DFT results

A (001) slab of tetragonal Ge3LaNi3 [P4/nmm] (spin-restricted) was studied in DFT-r2SCAN, where its surface formation energy equals 0.79 J/m².
Within DFT-r2SCAN, a (11-1) slab of monoclinic GaSi3Zr4 [Cm] is found to have a surface formation energy of 2.00 J/m².
A (010) slab of orthorhombic Al2DyO6Sm [Pmn21] (different surface termination) was studied in DFT-r2SCAN, where its surface formation energy equals 1.73 J/m².
Within r2SCAN+U, a (112) slab of orthorhombic Ca5Mn2O8 [Immm] is found to have a surface formation energy of 1.16 J/m².
A (10-1) slab of monoclinic Li2TbTe4Y [P2/m] was studied in r2SCAN+rVV10, where its surface formation energy equals 0.58 J/m².
A (11-22) slab of hexagonal Os2Zr [P63/mmc] was studied in DFT-r2SCAN, where its surface formation energy equals 2.84 J/m².
Within DFT-r2SCAN, the (110) surface of Y12Ga3O5 [Ia-3d] is found to have a surface formation energy of 0.94 J/m².
A (130) slab of orthorhombic Ge2SeTe2 [Cmc21] was studied in r2SCAN+rVV10 (remark: perhaps lowered by a distortion), where its surface formation energy equals 0.33 J/m².
Within DFT-r2SCAN, a (121) slab of tetragonal B2O4Zn [I-4] is found to have a surface formation energy of 1.20 J/m².
A (10-11) slab of hexagonal C4NbTi2W [P63/mmc] was studied in DFT-r2SCAN, where its surface formation energy equals 2.75 J/m².
A (110) slab of triclinic N9Sc2Ti6W [P1] was studied in DFT-r2SCAN, where its surface formation energy equals 1.44 J/m².
A (114) slab of monoclinic AgRa6S5 [P21/m] was studied in r2SCAN+rVV10, where its surface formation energy equals 0.43 J/m².
Within r2SCAN+rVV10, a (301) slab of triclinic ordered ZnBe4Se3.5S1.5 [P1] is found to have a surface formation energy of 0.64 J/m².
A (101) slab of tetragonal HgIn2S6Sn [I41/amd] was studied in r2SCAN+rVV10, where its surface formation energy equals 0.51 J/m².
A (01-13) slab of trigonal Au4N2Ti3 [P-3m1] was studied in DFT-PBEsol, where its surface formation energy equals 1.28 J/m².
A (0001) slab of hexagonal Co2Hf [P63/mmc] was studied in DFT-r2SCAN, where its surface formation energy equals 2.56 J/m².
A (31-1) slab of monoclinic BiK3O [Cm] was studied in r2SCAN+rVV10 (remark: may be polar), where its surface formation energy equals 0.34 J/m².
The (311) surface of MnRuTe [F-43m] was studied in DFT-r2SCAN, where its surface formation energy equals 1.16 J/m².
A (11-20) slab of rhombohedral In3N13P6 [R3m] was studied in DFT-r2SCAN, where its surface formation energy equals 2.21 J/m².
Within r2SCAN+rVV10, a (21-31) slab of rhombohedral B4Bi3Br5 [R3] (remark: perhaps lowered by a distortion) is found to have a surface formation energy of 0.28 J/m².
Within DFT-r2SCAN, a (110) slab of orthorhombic Re4Si6W3Zr5 [Amm2] is found to have a surface formation energy of 2.78 J/m².
Within DFT-r2SCAN, the (10-14) surface of Zr2IrAl3 [R-3m] is found to have a surface formation energy of 2.09 J/m².
Within DFT-PBEsol, the (130) surface of Y2AcS4 [Cmcm] is found to have a surface formation energy of 0.66 J/m².
Within DFT-r2SCAN, a (11-20) slab of rhombohedral AlCaO6SrTa [R3] is found to have a surface formation energy of 1.63 J/m².